Simulation summary

Formula  Theory  Remark  TS Ru···P distance (bond cleavage) [Å]  Imaginary frequency of the transition state (magnitude, rigid slab) [cm⁻¹]  Transition-state net Bader charge of the adsorbate [e]  Zero-point energy correction to the forward activation energy [eV]
surface reaction RuH(PF₂)(PF₃)₂_ads → RuH(PF₂)(PF₃)_ads + PF₃_ads over Ru(0001)  rev-vdW-DF2  an earlier saddle may be higher  3.45  73  -0.60  -0.05